dizirconium carbide (Zr<sub>2</sub>C) (No. 164), (01-11) face
functional: r²SCAN
γ<sub>surf</sub>: 1.9 J/m2

Zr3Ta2Ga3 (P63/mcm), (10-11) surface
functional: r²SCAN
γ<sub>surf</sub>: 2.3 J/m2

NiTiAs<sub>2</sub> (0 0 1) (No. 62)
functional: r²SCAN
r2SCAN-calculated fluorine adsorption energy ΔE_F: -0.812 eV

NbZr<sub>2</sub>Ge<sub>2</sub> (2 1 1) (No. 127)
functional: r²SCAN
workfunction: 4.0 eV

TaW2Si6 (C222)
functional: r²SCAN
average energy of a set of vacancies: 1.22 eV

Co<sub>9</sub>Lu<sub>2</sub>Ca (No. 166)
functional: r²SCAN
magnetic moment per atom: 1.1 μ_B/atom

Li3Nd3Te2O12 (Ia-3d), (110) surface
functional: GGA-PBEsol
γ<sub>surf</sub>: 1.1 J/m2

monoclinic rubidium tantalate
functional: HSE
magnetic moment per atom: 0.0 μ_B/atom

Sn<sub>8</sub>CaBa<sub>15</sub>O<sub>32</sub> (2 0 -1) (No. 8)
functional: r²SCAN
γ<sub>surf</sub>: 0.6 J/m2

Rh2InTe (P21/c), (100) surface
functional: r²SCAN
γ<sub>surf</sub>: 0.9 J/m2

Ta3AlC (Cmcm), (130) surface
functional: r²SCAN
remark: on (130), next to Ta
r2SCAN E<sub>act</sub> for H<sub>2</sub>_ads dissociation: 0.07 eV
transition-state energy E<sub>TS</sub> for dissociative adsorption of H<sub>2</sub> (r²SCAN): -0.61 eV

HgAg<sub>2</sub>SiTe<sub>4</sub> (No. 121)
functional: PBEsol-1/2
difference between the minimum direct gap and the fundamental gap in PBEsol-1/2: 0.00 eV

GaInAg<sub>2</sub>S<sub>4</sub> (No. 82)
functional: the study of doping limits (r2SCAN+rVV10, against HSE06's band edges)
CBM energy minus n-type Fermi-level pinning energy: 0.28 eV
p-type doping limit relative to the valence band maximum: 0.12 eV

AlSc<sub>3</sub>C<sub>3</sub> (No. 51)
functional: r2SCAN+rVV10
shear elastic modulus: 67 GPa
elastic modulus (E): 165 GPa

RuSr<sub>3</sub>LiO<sub>6</sub> (No. 167)
functional: r²SCAN
E<sub>form</sub>: -2.5 eV per atom

FeGa2F9 (P-3c1)
functional: HSEsol
E<sub>form</sub>: -2.8 eV per atom

Y<sub>2</sub>CaO<sub>2</sub> (No. 139)
functional: r2SCAN+rVV10
V/N: 26 Å³ per atom

SnCdAg<sub>2</sub>Te<sub>4</sub> (No. 121)
functional: HSE06+D3
theoretical minimum direct band gap: 0.70 eV
theoretical SOC-corrected band gap: 0.46 eV
density: 6.18 g cm⁻³
energy relative to competing phases: 51 meV per atom

Ti<sub>2</sub>Sr<sub>3</sub>O<sub>6</sub> (0 0 1) (No. 139)
functional: r²SCAN
remark: on (001), next to O and Sr
kinetic barrier to dissociative adsorption of H<sub>2</sub> gas with the r2SCAN meta-GGA: 0.283 eV
r2SCAN energy of H<sub>2</sub> fragments coadsorbed on neighboring sites: 0.24 eV
transition-state energy E<sub>TS</sub> for dissociative adsorption of H<sub>2</sub> (r²SCAN): 0.28 eV

Gd7CoSc8O16 (R-3m)
functional: r²SCAN
shear elastic modulus: 51 GPa
elastic modulus (E): 133 GPa

Sn<sub>2</sub>MgY (No. 121)
functional: r²SCAN
formation energy of the most stable exchange antisite pair: 0.99 eV

corundum-type titanium(III) oxide (0001)
functional: r²SCAN
γ<sub>surf</sub>: 1.8 J/m2

Ag2ZnSiSe3S (Cm)
functional: r²SCAN
E<sub>form</sub>: -0.5 eV per atom

Cs4Au (Cmmm), (310) surface
functional: r2SCAN+rVV10
workfunction: 2.1 eV